DFT results

| Compound | Case | Functional | Remark | Result |
|---|---|---|---|---|
| gas-phase reaction Mo(NtBu)2(NMe2)2 → Mo(NtBu)2H(NMe2) + MeN=CH2 | - | ωB97M(2)//PBE0-D3(BJ) | not checked against measurements | heat of reaction at 298 K (ΔH, negative if exothermic) 149.7 kJ/mol |
| gas-phase reaction WOBr3 → WBr3 + O | - | CCSD(T)//PBE0-D3(BJ) | not checked against measurements | ΔH_rxn at 298 K 680.0 kJ/mol |
| gas-phase reaction Mo((CH3)3CN)2(N(CH3)2)2 → Mo((CH3)3CN)(N(CH3)2)2 + (CH3)3CN | - | ωB97M(2)//PBE0-D3(BJ) | not checked against measurements; a ground state's spin is unsure; a species has a lower, rearranged form | ΔH_rxn at 298 K 484.2 kJ/mol |
| gas-phase protolysis CoCp(CO)2 + HI → CoI(CO)2 + CpH | - | PW6B95-D3(BJ)//ωB97X-D3(BJ) | the same calculation in ωB97M-V missed its lab check on transition metals' reaction enthalpies | heat of reaction ΔH at 298 K 14.9 kJ/mol |
| gas-phase ligand exchange between NbCl5 and SiH2I2 to form NbCl4I and SiH2ClI | - | PBE0-D3(BJ)//ωB97X-D3(BJ) | not checked against measurements | heat of reaction ΔH at 298 K -5.7 kJ/mol |
| gas-phase reaction Hf(OEt)4 → HfH(OEt)3 + MeCHO | - | ωB97M-V//PBE0-D3(BJ) | not checked against measurements | heat of reaction at 298 K (ΔH, negative if exothermic) 218.6 kJ/mol; reaction Gibbs energy, ΔrG, at T = 298 K and p = 1 bar 171 kJ/mol; reaction Gibbs energy, ΔrG, at T = 500 K and p = 1 bar 135 kJ/mol; reaction Gibbs energy, ΔrG, at T = 700 K and p = 1 bar 98 kJ/mol |
| the gas-phase reaction IrCl(cod) + NH3 → Ir(NH2)(cod) + HCl | cod: 1,5-cyclooctadiene | PBE0-D3(BJ) | not checked against measurements; a species has a lower, rearranged form | heat of reaction at 298 K (ΔH, negative if exothermic) 113.8 kJ/mol; ΔrS(298 K, 1 bar) -3 J/(mol K) |
| gas-phase reaction cyclo[CH2CH2CH2CH2CHCH] → chd + H2 | chd: 1,3-cyclohexadiene | PBE0-D3(BJ) | not checked against measurements | ΔH_rxn at 298 K 126.4 kJ/mol; entropy change of the reaction at 298 K and 1 bar 124 J/(mol K) |
| gas-phase reaction Sr(NEtMe)2 → Sr(NHMe)(NEtMe) + C2H4 | - | ωB97M(2)//PBE0-D3(BJ) | not checked against measurements | heat of reaction at 298 K (ΔH, negative if exothermic) 91.1 kJ/mol |
| gas-phase reaction cyclo[C(CH3)(SiH3)CHCHCHCH] → MeCp + SiH3 | - | r2SCAN-D4//PBE0-D3(BJ) | - | ΔH_rxn at 298 K 246.9 kJ/mol |
| gas-phase reaction WO2F2 → WOF2 + O | - | r2SCAN-D4//PBE0-D3(BJ) | not checked against measurements | ΔH_rxn at 298 K 710.1 kJ/mol |
| gas-phase reaction GeMe3(OtBu) → GeMe3(OH) + Me2C=CH2 | - | ωB97M(2)//PBE0-D3(BJ) | not checked against measurements | heat of reaction at 298 K (ΔH, negative if exothermic) 59.2 kJ/mol |
| gas-phase reaction InCl2(OEt) → InHCl2 + MeCHO | - | r2SCAN-D4//PBE0-D3(BJ) | not checked against measurements | heat of reaction at 298 K (ΔH, negative if exothermic) 77.2 kJ/mol |
| gas-phase reaction Mo(CH2CHCHCH2)3 → Mo(CH2CHCHCH2)2 + CH2CHCHCH2 | - | CCSD(T)//PBE0-D3(BJ) | not checked against measurements; a ground state's spin is unsure | ΔH_rxn at 298 K 186.0 kJ/mol |
| gas-phase reaction AlH2(NEt2) → AlH + HNEt2 | - | ωB97M(2)//PBE0-D3(BJ) | not checked against measurements | heat of reaction at 298 K (ΔH, negative if exothermic) 204.8 kJ/mol |
| gas-phase ligand exchange between MoO2Cl2 and Al(CH3)3 to form MoO2(CH3)Cl and Al(CH3)2Cl | - | r2SCAN-D4//ωB97X-D3(BJ) | not checked against measurements | heat of reaction ΔH at 298 K -48.0 kJ/mol |
| gas-phase reaction HfCp2Cl2 + HOSiH2OSiH2OH → Hf(OSiH2OSiH2OH)Cp2Cl + HCl | second reactant: a molecular model of a pair of neighbouring silanols; surface modeled: silica | ωB97M-V//ωB97X-D3(BJ) | not checked against measurements | heat of reaction ΔH at 298 K -14.1 kJ/mol; Gibbs free energy change for the reaction at 100 °C and 1 bar 5.7 kJ/mol; Gibbs free energy change for the reaction at 200 °C and 1 bar 11.7 kJ/mol; Gibbs free energy change for the reaction at 300 °C and 1 bar 17.8 kJ/mol; Gibbs free energy change for the reaction at 400 °C and 1 bar 23.9 kJ/mol |
| gas-phase ligand exchange Ni(EtCp)2 + AlH3 → NiH(EtCp) + AlH2(EtCp) | - | PW6B95-D3(BJ)//ωB97X-D3(BJ) | not checked against measurements | heat of reaction ΔH at 298 K 76.0 kJ/mol |
| gas-phase reaction WO(OiPr)4 → WO(OH)(OiPr)3 + propene | - | ωB97M-V//PBE0-D3(BJ) | not checked against measurements | heat of reaction at 298 K (ΔH, negative if exothermic) 73.8 kJ/mol; reaction Gibbs energy, ΔrG, at T = 298 K and p = 1 bar 18 kJ/mol; reaction Gibbs energy, ΔrG, at T = 500 K and p = 1 bar -23 kJ/mol; reaction Gibbs energy, ΔrG, at T = 700 K and p = 1 bar -64 kJ/mol |
| gas-phase reaction BH2OCH(CH2N(CH3)2)(CH3) → CH3N(CH3)CH2CHCH2 + BH2OH | - | r2SCAN-D4//PBE0-D3(BJ) | not checked against measurements | ΔH_rxn at 298 K 118.4 kJ/mol |
| gas-phase reaction SiMe3(NiPr2) → SiMe3(NHiPr) + propene | - | PBE0-D3(BJ) | not checked against measurements | heat of reaction at 298 K (ΔH, negative if exothermic) 62.1 kJ/mol; ΔrS(298 K, 1 bar) 201 J/(mol K) |
| gas-phase reaction cyclo[C(CH(CH3)2)CH2CH2C(CH3)CHCH] → cyclo[C(C(CH3)2)CH2CHC(CH3)CHCH] + H2 | - | ωB97M-V//PBE0-D3(BJ) | not checked against measurements | ΔH_rxn at 298 K 112.9 kJ/mol |
| gas-phase reaction SiF2I2 → SiF2 + I2 | - | r2SCAN+rVV10//PBE0-D3(BJ) | not checked against measurements | ΔH_rxn at 298 K 301.5 kJ/mol |
| gas-phase reaction MoO2Br2 + SiH(NH2)3 → MoH(O)2Br + SiBr(NH2)3 | second reactant: a molecular model of a hydride on nitride; surface modeled: silicon nitride | r2SCAN-D4//ωB97X-D3(BJ) | not checked against measurements | heat of reaction ΔH at 298 K 32.9 kJ/mol |
| the gas-phase reaction Sc(OEt)3 → Sc(OH)(OEt)2 + C2H4 | - | r2SCAN-D4//PBE0-D3(BJ) | not checked against measurements | heat of reaction at 298 K (ΔH, negative if exothermic) 68.3 kJ/mol |
| gas-phase reaction Rh(hfac)(cod) + NH3 → Rh(NH2)(cod) + Hhfac | cod: 1,5-cyclooctadiene, hfac: hexafluoroacetylacetonato | ωB97M-V//PBE0-D3(BJ) | not checked against measurements | heat of reaction at 298 K (ΔH, negative if exothermic) 208.1 kJ/mol; reaction Gibbs energy, ΔrG, at T = 298 K and p = 1 bar 190 kJ/mol; reaction Gibbs energy, ΔrG, at T = 500 K and p = 1 bar 176 kJ/mol; reaction Gibbs energy, ΔrG, at T = 700 K and p = 1 bar 162 kJ/mol |
| homogeneous gas-phase protolytic reaction between SiH3CH3 and HCl producing SiH3Cl and CH4 | - | CCSD(T)//ωB97X-D3(BJ) | - | heat of reaction ΔH at 298 K -90.5 kJ/mol |
| gas-phase silylation Pt(MeCp)(CH3)3 + SiH4 → Pt(SiH3)(CH3)3 + MeCpH | MeCpH: 1-methylcyclopentadiene | ωB97M-V//ωB97X-D3(BJ) | not checked against measurements; a species has a lower, rearranged form | heat of reaction ΔH at 298 K 79.5 kJ/mol; Gibbs free energy change for the reaction at 100 °C and 1 bar 60.3 kJ/mol; Gibbs free energy change for the reaction at 200 °C and 1 bar 54.9 kJ/mol; Gibbs free energy change for the reaction at 300 °C and 1 bar 49.5 kJ/mol; Gibbs free energy change for the reaction at 400 °C and 1 bar 44.1 kJ/mol |
| gas-phase formation of AlH(SiH3)(CH3) and CH4 from AlH(CH3)2 and SiH4 by silylation | - | CCSD(T)//ωB97X-D3(BJ) | not checked against measurements | heat of reaction ΔH at 298 K -1.9 kJ/mol |
| the gas-phase addition MoO2Cl2 + NH3 → MoO(NH2)(OH)Cl2 | - | PW6B95-D3(BJ)//ωB97X-D3(BJ) | not checked against measurements | heat of reaction ΔH at 298 K 25.8 kJ/mol |
| gas-phase reaction CF2CCHCCF → CF2CCCCF + H | - | r2SCAN+rVV10//PBE0-D3(BJ) | - | ΔH_rxn at 298 K 309.0 kJ/mol |
| the gas-phase reaction Sn(tBu)(NMe2)3 + NH3 → Sn(NH2)(NMe2)3 + isobutane | - | ωB97M(2)//PBE0-D3(BJ) | not checked against measurements | heat of reaction at 298 K (ΔH, negative if exothermic) -27.1 kJ/mol |